Relaxed structures from a DFT study of these cases:
- B on Si's site with added H near the interface of Si3N4 on Si(001)
- B on Si's site near the interface of Si3N4 on Si(001)

They can include metastable forms and reference structures, such as a clean host or a free molecule. Learned potentials proposed many of the starting structures, and made any amorphous part.

A periodic cell (BH19N72Si162, charge +1, net moment 1 μB), relaxed in r2SCAN:
254
Lattice="11.5491 0 0 0 11.5491 0 0.5542 0.4135 28.1478" pbc="T T T"
N 6.871 3.528 0.035
Si 6.567 8.948 0.04
N 11.417 5.018 0.11
N 6.571 10.638 0.132
H 0.105 5.991 0.265
N 4.046 3.926 0.469
N 4.167 0.222 0.58
Si 9.727 0.444 0.803
Si 9.931 4.551 0.981
Si 9.724 8.461 0.967
Si 2.489 3.45 1.146
Si 5.648 3.795 1.216
Si 2.56 11.517 1.241
Si 2.824 7.721 1.335
Si 5.656 11.412 1.415
Si 5.221 7.832 1.549
Si 9.975 2.36 2.232
Si 2.137 5.66 2.354
Si 9.777 6.386 2.388
Si 5.894 5.805 2.513
Si 9.641 10.188 2.5
Si 6.004 1.915 2.585
Si 2.175 9.631 2.588
Si 2.28 1.803 2.717
Si 5.727 9.672 2.937
Si 8.046 2.156 3.736
Si 0.196 6.047 3.705
Si 0.215 2.141 3.796
Si 7.883 6.044 3.778
Si 0.109 9.879 3.775
Si 3.979 5.765 3.896
Si 7.831 9.847 3.965
Si 4.161 1.925 4.064
Si 3.851 9.734 4.23
Si 0.197 4.104 5.12
Si 7.943 4.075 5.128
Si 0.178 0.219 5.207
Si 7.908 0.267 5.24
Si 0.182 7.92 5.151
Si 4.063 3.922 5.314
Si 3.971 7.691 5.329
Si 7.867 7.88 5.253
Si 4.021 0.116 5.508
Si 9.846 4.052 6.523
Si 9.824 0.175 6.612
Si 2.08 4.025 6.573
Si 6.039 4.027 6.573
Si 2.037 7.845 6.62
Si 5.949 7.833 6.614
Si 9.826 7.856 6.559
Si 2.027 0.199 6.698
Si 6.029 0.181 6.698
Si 9.831 2.147 7.928
Si 9.839 5.943 7.94
Si 2.057 2.148 7.997
Si 5.996 2.142 7.993
Si 2.076 5.927 7.967
Si 5.991 5.924 7.977
Si 5.993 9.75 7.988
Si 2.088 9.764 7.984
Si 9.828 9.764 7.96
Si 7.932 2.149 9.327
Si 4.027 2.152 9.303
Si 0.184 5.928 9.345
Si 7.925 5.941 9.319
Si 4.028 5.952 9.295
Si 7.909 9.73 9.35
Si 4.039 9.765 9.314
Si 11.705 2.147 9.359
Si 0.186 9.738 9.361
Si 4.039 0.179 10.597
Si 7.921 0.178 10.604
Si 11.74 0.171 10.632
Si 4.018 4.065 10.691
Si 7.917 4.063 10.728
Si 4.037 7.839 10.707
Si 7.913 7.808 10.748
Si 11.741 4.056 10.752
Si 11.752 7.812 10.754
Si 5.977 0.216 11.914
Si 2.128 0.199 11.96
Si 5.944 4.098 12.04
Si 9.824 11.665 11.974
Si 2.133 4.074 12.112
Si 9.833 4.059 12.117
Si 2.14 7.821 12.131
Si 5.952 7.802 12.091
Si 9.833 7.781 12.131
Si 6.039 9.844 13.241
Si 9.859 2.038 13.291
Si 5.937 2.131 13.286
Si 2.092 9.85 13.329
Si 2.173 2.091 13.361
Si 9.845 9.765 13.373
Si 2.156 5.926 13.618
Si 5.891 5.909 13.582
Si 9.83 5.911 13.614
Si 7.889 2.012 14.533
Si 4.104 9.96 14.509
Si 11.778 1.984 14.641
Si 7.897 9.726 14.677
Si 4.086 2.216 14.754
Si 11.75 9.806 14.754
Si 7.828 5.836 14.929
Si 11.789 5.919 15.018
Si 4.023 5.923 15.153
Si 7.911 11.706 15.921
Si 4.224 0.25 15.971
Si 4.106 8.243 16.009
Si 7.882 3.732 16.081
Si 11.728 3.772 16.11
Si 7.784 7.859 16.148
Si 11.757 11.721 16.132
Si 11.845 7.993 16.259
Si 3.995 3.754 16.602
H 2.866 0.368 16.726
H 9.608 9.788 17.15
Si 9.728 0.663 17.302
Si 9.806 3.138 17.294
Si 9.744 8.3 17.322
Si 2.324 8.807 17.413
Si 6.104 11.688 17.404
Si 5.922 8.531 17.474
Si 6.186 3.207 17.647
B 1.633 11.735 17.661
Si 1.768 3.168 17.755
N 6.107 10.128 18.193
N 1.978 10.392 18.266
N 1.489 1.485 18.485
N 6.304 1.541 18.459
N 2.794 7.522 18.535
N 5.673 7.383 18.75
H 6.396 6.672 18.822
N 9.812 3.987 18.877
N 6.663 4.328 18.941
N 1.356 4.441 18.941
H 11.607 7.182 18.863
H 6.818 10.078 18.935
N 4.029 5.119 19.415
Si 4.184 6.859 19.403
Si 9.887 11.142 19.441
Si 1.369 7.36 19.513
N 11.095 9.88 19.503
Si 9.795 8.702 19.632
Si 8.236 4.059 19.678
Si 11.338 4.222 19.767
Si 1.206 10.17 19.838
Si 0.719 1.325 20.104
N 8.695 10.054 20.121
Si 6.423 1.682 20.223
Si 5.374 4.306 20.176
Si 2.486 4.887 20.238
N 10.604 0.838 20.311
H 9.989 1.621 20.505
N 1.639 8.741 20.544
N 7.829 2.615 20.624
N 5.107 2.705 20.689
N 0.479 2.895 20.672
N 1.756 6.333 20.77
H 3.99 10.262 20.885
N 1.541 11.525 20.885
N 9.278 7.748 20.999
N 8.399 5.042 21.092
H 6.098 8.638 21.081
N 4.159 7.18 21.183
N 10.963 5.062 21.27
N 5.991 0.558 21.506
Si 2.576 7.722 21.523
H 6.52 5.796 21.597
Si 8.326 9.2 21.614
N 5.783 5.104 21.657
Si 9.602 6.141 21.688
N 3.09 4.379 21.801
N 6.603 9.204 21.763
N 3.981 10.401 21.898
Si 8.295 3.587 22.005
Si 11.247 3.485 22.056
Si 4.885 1.796 22.152
Si 4.287 5.706 22.208
Si 5.694 10.571 22.3
Si 2.648 11.476 22.258
N 3.173 1.578 22.365
N 9.781 2.783 22.397
H 11.593 8.767 22.493
Si 2.506 3.111 22.831
H 11.035 11.556 22.808
N 11.308 7.967 23.047
N 2.41 8.074 23.111
N 0.823 3.042 23.226
N 8.962 9.531 23.237
N 9.297 6.406 23.424
N 7.984 3.805 23.719
N 5.445 2.03 23.813
Si 9.82 8.076 23.832
N 2.109 10.835 23.833
N 10.898 11.513 23.819
N 8.226 0.938 23.861
Si 9.102 2.412 23.914
N 4.224 5.944 23.916
Si 1.105 7.424 23.932
N 6.051 10.822 24.01
N 1.361 5.782 24.091
H 4.445 7.916 24.246
Si 9.233 11.074 24.178
Si 2.673 9.238 24.32
Si 6.591 0.879 24.444
N 3.087 3.527 24.372
H 0.597 5.266 24.517
Si 8.392 5.323 24.483
Si 2.83 5.199 24.745
N 4.306 8.816 24.698
Si 11.986 2.737 24.847
Si 0.802 11.532 24.785
N 7.046 6.301 24.891
Si 5.499 5.637 25.019
N 10.277 2.505 25.083
Si 4.471 2.792 25.064
N 1.409 8.422 25.329
Si 5.56 9.766 25.291
N 1.294 1.48 25.544
N 10.103 8.389 25.558
N 5.245 4.133 25.792
N 11.948 4.077 25.914
N 8.819 10.833 25.86
N 9.118 4.887 26.017
N 6.587 1.006 26.193
N 11.894 10.704 26.158
N 3.932 1.727 26.316
Si 10.306 3.721 26.255
N 6.99 8.836 26.291
Si 11.67 9.024 26.264
Si 6.772 7.071 26.449
Si 8.828 9.22 26.355
N 2.818 5.329 26.489
N 4.762 10.572 26.536
N 5.196 6.514 26.576
Si 2.314 1.71 26.941
Si 5.046 0.632 27
H 4.035 10.039 26.994
Si 8.013 11.934 27.03
Si 4.448 5.055 27.07
Si 1.424 4.568 27.164
H 10.245 3.263 27.644
Si 8.588 5.085 27.683
N 7.79 6.581 27.701
Si 12.012 11.06 27.832
N 9.049 1.317 27.912
N 2.065 3.174 27.946
N 11.617 9.232 28.037
N 2.046 11.877 28.005
H 7.759 2.973 28.118
H 8.387 7.311 28.08
H 2.992 8.316 28.054
N 8.852 8.998 28.069

A periodic cell (BH19N72Si162, charge +2), relaxed in r2SCAN:
254
Lattice="11.5491 0 0 0 11.5491 0 0.5542 0.4135 28.1478" pbc="T T T"
N 6.859 3.528 0.032
Si 6.562 8.949 0.039
N 11.406 5.024 0.095
N 6.564 10.639 0.133
H 0.087 6 0.248
N 4.034 3.94 0.462
N 4.157 0.221 0.577
Si 9.718 0.449 0.803
Si 9.924 4.549 0.97
Si 9.718 8.463 0.964
Si 2.477 3.462 1.138
Si 5.635 3.799 1.211
Si 2.548 11.524 1.238
Si 2.806 7.728 1.326
Si 5.644 11.412 1.415
Si 5.205 7.833 1.541
Si 9.961 2.364 2.229
Si 2.117 5.667 2.344
Si 9.761 6.384 2.377
Si 5.877 5.807 2.506
Si 9.625 10.19 2.495
Si 5.986 1.918 2.581
Si 2.154 9.636 2.583
Si 2.263 1.813 2.711
Si 5.707 9.669 2.935
Si 8.027 2.159 3.731
Si 0.174 6.048 3.699
Si 0.196 2.144 3.796
Si 7.864 6.047 3.77
Si 0.088 9.879 3.773
Si 3.958 5.767 3.886
Si 7.812 9.846 3.959
Si 4.141 1.928 4.059
Si 3.828 9.735 4.225
Si 0.169 4.111 5.121
Si 7.916 4.079 5.122
Si 0.151 7.918 5.149
Si 0.152 0.22 5.203
Si 7.881 0.268 5.233
Si 7.838 7.878 5.248
Si 4.036 3.928 5.307
Si 3.941 7.688 5.323
Si 3.993 0.118 5.501
Si 9.812 4.058 6.524
Si 9.794 0.177 6.607
Si 2.052 4.029 6.569
Si 6.009 4.028 6.567
Si 2.005 7.844 6.616
Si 5.918 7.832 6.608
Si 9.791 7.855 6.56
Si 2 0.198 6.693
Si 6 0.182 6.691
Si 9.793 2.15 7.922
Si 5.958 2.143 7.985
Si 2.026 2.151 7.987
Si 2.043 5.929 7.972
Si 5.945 5.923 7.975
Si 9.787 5.946 7.954
Si 5.954 9.75 7.98
Si 2.055 9.763 7.978
Si 9.788 9.765 7.958
Si 3.991 2.15 9.3
Si 7.891 2.149 9.321
Si 11.671 2.149 9.344
Si 7.862 5.942 9.335
Si 11.689 5.931 9.344
Si 3.992 5.953 9.308
Si 7.865 9.731 9.345
Si 4.003 9.765 9.311
Si 11.699 9.739 9.351
Si 3.997 0.177 10.593
Si 7.864 0.179 10.599
Si 11.708 0.175 10.616
Si 7.84 4.048 10.738
Si 11.701 4.048 10.746
Si 3.975 4.057 10.694
Si 3.995 7.848 10.716
Si 7.836 7.823 10.761
Si 11.722 7.82 10.751
Si 5.928 0.213 11.921
Si 9.783 11.665 11.943
Si 2.085 0.199 11.954
Si 2.089 4.078 12.108
Si 5.877 4.06 12.08
Si 9.777 4.088 12.086
Si 9.783 7.749 12.093
Si 2.101 7.831 12.142
Si 5.883 7.834 12.137
Si 9.768 2.046 13.245
Si 2.133 2.091 13.35
Si 5.815 2.08 13.345
Si 9.784 9.753 13.314
Si 2.067 9.867 13.343
Si 5.919 9.895 13.311
Si 2.131 5.927 13.615
Si 5.851 5.902 13.577
Si 9.802 5.91 13.607
Si 7.808 2.01 14.529
Si 11.707 2.049 14.572
Si 7.845 9.656 14.648
Si 4 10.069 14.645
Si 11.689 9.744 14.707
Si 3.966 2.164 14.851
Si 7.8 5.807 14.903
Si 11.766 5.924 15.011
Si 4.003 5.917 15.141
Si 8.211 11.647 15.751
Si 11.266 11.726 15.852
Si 4.091 8.222 15.972
Si 7.861 3.725 16.08
Si 11.74 3.775 16.111
Si 7.783 7.807 16.135
Si 3.726 0.3 16.249
Si 11.825 7.992 16.276
Si 4.004 3.793 16.594
H 9.555 9.776 17.153
Si 9.803 3.196 17.282
Si 9.722 8.291 17.324
Si 9.64 0.75 17.418
Si 5.924 8.562 17.384
Si 2.347 8.789 17.386
Si 1.845 3.206 17.721
Si 6.181 3.191 17.651
B 2.18 11.792 17.731
N 6.288 10.223 17.843
Si 5.323 11.675 18.004
N 2.011 10.409 18.216
N 1.633 1.471 18.419
N 6.273 1.55 18.46
N 2.792 7.506 18.507
H 7.049 10.216 18.534
H 11.612 7.184 18.849
N 5.65 7.533 18.76
N 9.827 4.025 18.857
N 6.677 4.328 18.926
N 1.384 4.454 18.917
H 6.483 7.109 19.155
H 4.448 11.488 19.199
N 4.054 5.148 19.399
Si 4.196 6.892 19.393
Si 1.378 7.362 19.495
N 11.111 9.869 19.457
Si 9.908 11.113 19.464
Si 9.802 8.686 19.631
Si 8.247 4.08 19.664
Si 11.365 4.236 19.745
Si 1.219 10.18 19.801
Si 0.778 1.33 20.043
N 8.72 10.051 20.128
N 10.651 0.862 20.211
Si 6.445 1.717 20.238
Si 5.399 4.338 20.171
Si 2.511 4.91 20.226
H 10.037 1.632 20.46
N 1.662 8.756 20.503
N 7.87 2.619 20.593
N 0.507 2.89 20.626
N 5.137 2.742 20.709
N 1.763 6.347 20.759
N 1.573 11.535 20.84
H 4.02 10.305 20.877
N 9.281 7.742 20.992
H 6.103 8.699 21.042
N 8.42 5.045 21.083
N 4.166 7.199 21.169
N 10.984 5.052 21.254
N 6.019 0.585 21.514
Si 2.585 7.743 21.507
N 5.801 5.143 21.646
H 6.545 5.828 21.614
Si 8.332 9.199 21.624
Si 9.624 6.138 21.69
N 3.108 4.395 21.784
N 6.611 9.224 21.752
N 4.001 10.419 21.892
Si 11.27 3.467 22.027
Si 8.33 3.583 21.987
Si 4.904 1.816 22.159
Si 4.3 5.727 22.202
Si 2.667 11.49 22.25
N 3.188 1.593 22.343
Si 5.71 10.593 22.306
N 9.806 2.757 22.37
H 11.59 8.802 22.523
Si 2.525 3.125 22.817
H 11.04 11.542 22.806
N 11.307 7.969 23.03
N 2.407 8.096 23.091
N 0.842 3.039 23.198
N 8.968 9.529 23.236
N 9.312 6.402 23.421
N 8.012 3.801 23.693
N 5.452 2.04 23.819
Si 9.827 8.074 23.837
N 2.11 10.85 23.814
N 10.9 11.508 23.815
N 8.233 0.94 23.859
Si 9.123 2.405 23.898
N 4.229 5.958 23.906
Si 1.11 7.433 23.917
N 6.062 10.831 24.011
N 1.369 5.791 24.067
H 4.445 7.926 24.235
Si 9.235 11.076 24.184
Si 2.676 9.252 24.309
N 3.095 3.539 24.359
Si 6.599 0.889 24.451
H 0.606 5.278 24.498
Si 8.399 5.316 24.477
Si 2.834 5.212 24.736
N 4.308 8.828 24.682
Si 12.003 2.751 24.827
Si 0.807 11.542 24.781
N 7.054 6.298 24.88
Si 5.503 5.645 25.013
N 10.297 2.51 25.061
Si 4.472 2.802 25.067
N 1.409 8.435 25.311
Si 5.562 9.771 25.288
N 1.302 1.49 25.53
N 10.106 8.394 25.556
N 5.244 4.145 25.788
N 11.956 4.094 25.887
N 8.819 10.836 25.861
N 9.115 4.871 26.01
N 6.586 1.012 26.195
Si 10.319 3.72 26.242
N 11.901 10.712 26.153
N 3.931 1.737 26.315
N 6.99 8.84 26.283
Si 11.674 9.033 26.26
Si 6.778 7.074 26.44
Si 8.827 9.222 26.356
N 2.817 5.344 26.477
N 4.756 10.579 26.527
N 5.199 6.525 26.564
Si 2.311 1.72 26.937
Si 5.041 0.637 26.999
H 4.037 10.042 26.993
Si 8.009 11.937 27.035
Si 1.421 4.581 27.15
Si 4.445 5.069 27.065
H 10.28 3.254 27.629
Si 8.582 5.077 27.676
N 7.795 6.579 27.689
Si 12.006 11.069 27.83
N 9.044 1.326 27.908
N 2.057 3.186 27.933
H 2.976 8.325 28.044
N 11.611 9.24 28.031
N 2.039 11.889 27.999
H 7.747 2.972 28.119
H 8.39 7.306 28.076
N 8.846 8.999 28.066

A periodic cell (BH19N72Si162, charge +2), relaxed in r2SCAN:
254
Lattice="11.5491 0 0 0 11.5491 0 0.5542 0.4135 28.1478" pbc="T T T"
N 6.875 3.531 0.038
Si 6.567 8.951 0.034
N 11.425 5.012 0.121
N 6.578 10.642 0.138
H 0.091 5.995 0.246
N 4.046 3.923 0.47
N 4.168 0.221 0.583
Si 9.732 0.436 0.801
Si 9.934 4.546 0.977
Si 9.725 8.46 0.958
Si 2.491 3.444 1.142
Si 5.649 3.795 1.215
Si 2.562 11.518 1.239
Si 2.824 7.723 1.335
Si 5.659 11.413 1.414
Si 5.222 7.834 1.546
Si 9.974 2.355 2.24
Si 2.139 5.662 2.357
Si 9.776 6.385 2.393
Si 5.893 5.806 2.513
Si 9.642 10.178 2.507
Si 6.006 1.916 2.588
Si 2.172 9.63 2.594
Si 2.282 1.804 2.723
Si 5.726 9.669 2.94
Si 8.047 2.154 3.741
Si 0.197 6.042 3.703
Si 0.218 2.139 3.799
Si 7.882 6.043 3.779
Si 0.107 9.878 3.777
Si 3.981 5.763 3.899
Si 7.827 9.848 3.968
Si 4.164 1.925 4.066
Si 3.85 9.737 4.232
Si 0.197 4.104 5.128
Si 7.943 4.075 5.132
Si 0.177 0.219 5.212
Si 7.91 0.268 5.246
Si 0.18 7.918 5.156
Si 4.063 3.921 5.32
Si 3.975 7.689 5.332
Si 7.867 7.879 5.257
Si 4.022 0.115 5.513
Si 9.846 4.051 6.527
Si 9.824 0.175 6.616
Si 2.081 4.024 6.577
Si 6.041 4.025 6.577
Si 2.037 7.847 6.62
Si 5.95 7.833 6.617
Si 9.824 7.856 6.562
Si 2.027 0.2 6.701
Si 6.03 0.179 6.701
Si 9.831 2.146 7.932
Si 9.837 5.943 7.944
Si 2.057 2.147 8
Si 5.996 2.139 7.996
Si 2.078 5.928 7.969
Si 5.99 5.922 7.98
Si 2.089 9.767 7.986
Si 5.994 9.75 7.992
Si 9.828 9.766 7.964
Si 7.931 2.148 9.329
Si 4.028 2.151 9.305
Si 7.924 5.941 9.322
Si 11.732 5.93 9.346
Si 4.028 5.953 9.297
Si 4.039 9.763 9.314
Si 11.705 2.147 9.361
Si 0.185 9.738 9.361
Si 7.911 9.728 9.352
Si 4.038 0.177 10.595
Si 7.92 0.176 10.605
Si 11.742 0.172 10.632
Si 4.016 4.064 10.689
Si 7.913 4.059 10.729
Si 4.036 7.84 10.707
Si 7.912 7.809 10.749
Si 11.742 4.056 10.751
Si 11.754 7.815 10.755
Si 5.976 0.214 11.913
Si 2.129 0.198 11.96
Si 5.942 4.098 12.04
Si 9.825 11.665 11.974
Si 2.132 4.075 12.11
Si 9.832 4.06 12.116
Si 2.141 7.819 12.132
Si 5.95 7.801 12.09
Si 9.834 7.781 12.132
Si 6.038 9.841 13.239
Si 9.858 2.039 13.289
Si 5.934 2.129 13.283
Si 2.09 9.85 13.329
Si 2.172 2.092 13.355
Si 9.845 9.766 13.37
Si 2.156 5.926 13.616
Si 5.889 5.908 13.579
Si 9.83 5.911 13.611
Si 7.885 2.014 14.532
Si 4.102 9.958 14.512
Si 11.78 1.984 14.641
Si 7.895 9.725 14.675
Si 4.083 2.219 14.754
Si 11.75 9.805 14.755
Si 7.826 5.837 14.927
Si 11.791 5.918 15.017
Si 4.023 5.921 15.153
Si 7.912 11.705 15.915
Si 4.223 0.252 15.968
Si 4.109 8.237 16.006
Si 7.883 3.734 16.079
Si 11.727 3.773 16.107
Si 7.788 7.858 16.143
Si 11.75 11.722 16.13
Si 11.845 7.992 16.256
Si 3.995 3.758 16.601
H 2.853 0.375 16.722
H 9.602 9.789 17.144
Si 9.724 0.666 17.304
Si 9.806 3.14 17.294
Si 9.744 8.302 17.324
Si 2.33 8.807 17.413
Si 6.102 11.689 17.407
Si 5.924 8.528 17.473
Si 6.188 3.207 17.648
B 1.647 11.737 17.658
Si 1.769 3.17 17.756
N 6.108 10.127 18.187
N 1.978 10.392 18.259
N 1.491 1.486 18.478
N 6.304 1.541 18.456
N 2.796 7.521 18.531
N 5.675 7.382 18.747
H 6.4 6.673 18.824
N 9.812 3.988 18.874
N 6.662 4.328 18.94
N 1.356 4.441 18.938
H 11.612 7.183 18.855
H 6.801 10.077 18.947
N 4.029 5.117 19.412
Si 4.186 6.857 19.402
Si 9.885 11.143 19.444
Si 1.371 7.359 19.51
N 11.094 9.882 19.498
Si 9.793 8.704 19.634
Si 8.236 4.06 19.678
Si 11.338 4.223 19.766
Si 1.206 10.17 19.837
Si 0.719 1.326 20.103
N 8.695 10.055 20.122
Si 6.425 1.682 20.226
Si 5.374 4.305 20.177
Si 2.486 4.886 20.238
N 10.604 0.842 20.305
H 9.989 1.624 20.503
N 1.641 8.741 20.539
N 7.83 2.615 20.622
N 5.107 2.704 20.687
N 0.482 2.896 20.671
N 1.757 6.334 20.767
H 3.99 10.259 20.886
N 1.543 11.527 20.88
N 9.278 7.749 20.997
N 8.399 5.042 21.09
H 6.092 8.626 21.096
N 4.16 7.179 21.18
N 10.964 5.062 21.268
N 5.992 0.557 21.506
Si 2.578 7.723 21.52
H 6.522 5.794 21.596
Si 8.324 9.199 21.614
N 5.783 5.103 21.656
Si 9.603 6.142 21.686
N 3.091 4.379 21.801
N 6.601 9.203 21.764
N 3.981 10.4 21.898
Si 8.295 3.588 22.004
Si 11.247 3.486 22.056
Si 4.884 1.796 22.151
Si 4.288 5.706 22.208
Si 5.692 10.57 22.301
Si 2.649 11.476 22.258
N 3.172 1.579 22.365
N 9.781 2.783 22.396
H 11.593 8.769 22.493
Si 2.505 3.111 22.831
H 11.036 11.558 22.809
N 11.308 7.967 23.044
N 2.411 8.073 23.109
N 0.822 3.042 23.227
N 8.962 9.532 23.237
N 9.297 6.408 23.422
N 7.985 3.806 23.719
N 5.445 2.031 23.813
Si 9.82 8.077 23.829
N 2.108 10.836 23.832
N 10.898 11.515 23.819
N 8.226 0.939 23.861
Si 9.102 2.413 23.913
N 4.223 5.944 23.916
Si 1.105 7.423 23.928
N 6.05 10.824 24.011
N 1.36 5.781 24.09
H 4.444 7.918 24.248
Si 9.233 11.076 24.176
Si 2.673 9.238 24.317
Si 6.591 0.88 24.442
N 3.086 3.527 24.373
H 0.594 5.265 24.51
Si 8.392 5.326 24.48
Si 2.829 5.199 24.744
N 4.304 8.817 24.701
Si 11.984 2.737 24.848
Si 0.803 11.531 24.784
N 7.046 6.303 24.892
Si 5.499 5.637 25.018
N 10.275 2.506 25.085
Si 4.471 2.793 25.063
N 1.409 8.421 25.326
Si 5.558 9.768 25.29
N 1.293 1.479 25.545
N 10.104 8.388 25.557
N 5.246 4.133 25.792
N 11.946 4.076 25.919
N 8.821 10.835 25.86
N 9.118 4.892 26.017
N 6.589 1.007 26.194
N 11.896 10.702 26.158
N 3.933 1.726 26.317
Si 10.303 3.724 26.253
N 6.991 8.838 26.294
Si 11.671 9.022 26.259
Si 6.771 7.072 26.449
Si 8.829 9.221 26.352
N 2.819 5.328 26.49
N 4.767 10.571 26.543
N 5.196 6.513 26.579
Si 2.314 1.709 26.938
Si 5.048 0.632 26.999
H 4.031 10.042 26.991
Si 8.016 11.935 27.026
Si 4.449 5.053 27.069
Si 1.426 4.566 27.164
H 10.231 3.272 27.647
Si 8.588 5.09 27.68
N 7.788 6.584 27.705
Si 12.017 11.054 27.83
N 9.053 1.314 27.917
N 2.066 3.171 27.947
N 11.62 9.227 28.036
N 2.046 11.878 28.008
H 7.755 2.974 28.111
H 8.389 7.314 28.079
H 2.988 8.317 28.055
N 8.853 9.001 28.068
